| formula | space group | case | functional | remark | result |
|---|---|---|---|---|---|
| Y2VP2O2 | P-6m2, hexagonal | pressurized to 2.5 GPa | GGA-PBEsol | doubtful | density of states within about 0.2 eV of the Fermi level 0.358 states/eV per atom |
| Al2TeSe | R3m, rhombohedral | - | PET-OMAD-S+D3(BJ) (machine-learned potential) | - | lowest optical phonon at the zone centre (negative if imaginary) 35.67 cm⁻¹ |
| BiSb3Se3Te3 | R3m, rhombohedral | - | PBE+D3(BJ) | - | lattice constant a 4.176 Å; lattice constant c 57.94 Å; density 6.798 g/cm³; mean distance to the nearest neighbour 2.951 Å |
| AgCuGa | R3m, rhombohedral | - | DFT-LDA | - | mean Fermi velocity 10.26 10⁵ m/s |
| HgZnSeTe | P3m1, trigonal | - | HSE06 hybrid DFT | - | calculated band gap 0.0 eV |
| Al4P2AsSb | Pmm2, orthorhombic | - | GLLB-SC | - | electron effective mass 0.29 electron masses |
| ZrHf3Si4 | Cmc21, orthorhombic | ordering with Cmc21 symmetry, 50% of pairs unlike | MACE-MPA-0 (machine-learned potential) | - | energy relative to the Cmc21 order with 40% unlike pairs 0.165 meV/atom |
| RuCoNi2Al4 | R-3m, rhombohedral | - | GGA-PBE | - | formation energy -0.6 eV per atom |